Simulation summary

- Cu (Fm-3m), cleavage fracture along a (111) sheet of O_i defects, 4.52 O atoms/nm² (1 per 4 primitive surface cells), charge-neutral supercell, cleaved between atomic layers 2.06 Å apart: RPBE on rescaled r²SCAN geometries (remark: not checked against measurements) change in relaxed ideal work of fracture per O atom (energy at the new surface minus that in the bulk, negative if embrittling) -1.82 eV, relative change in relaxed work of separation with respect to the pure crystal -56.2 %, relaxed work of separation W_sep (both surfaces combined) 0.974 J m⁻²
- Al (Fm-3m), cleavage through a sheet of interstitial O in the (111) plane, 3.63 O per nm² or 1 per 4 primitive cells of the plane, neutral cell, cut between atomic planes 2.30 Å apart: r²SCAN (remark: not checked against measurements) change in relaxed ideal work of fracture per O atom (energy at the new surface minus that in the bulk, negative if embrittling) -1.10 eV, relative change in relaxed work of separation with respect to the pure crystal -33.8 %, relaxed work of separation W_sep (both surfaces combined) 1.252 J m⁻²